Calculated properties

Within transition-state theory on HSE06-D3(BJ)//r2SCAN+rVV10, the reaction O-H* + Hf(MeCp)2Me(OMe) → O-Hf(MeCp)2Me* + MeOH (Hf(MeCp)2Me(OMe) = methoxo(methyl)bis(methylcyclopentadienyl)hafnium) at a full inhibitor layer of butylphosphonic acid (bound by BuPO3H2 + OH* → PC4H10O3* + H2O; 3.4 per nm²) on non-crystalline SiO₂ with 4.1 surface OH groups per square nanometer (1.45 nm² supercell, gas pressure 10 Pa) (remark: not checked against measurements; a higher saddle may lie on the way; a spectator ligand has slipped on or left its metal; an unconfirmed saddle; one patch of a glass that a learned potential made; the slab has a lower form; with estimated vibrations) is found to have a log10 of the surface reaction rate constant relative to the adsorbed state, k in s⁻¹, T = 250 °C of -22.3.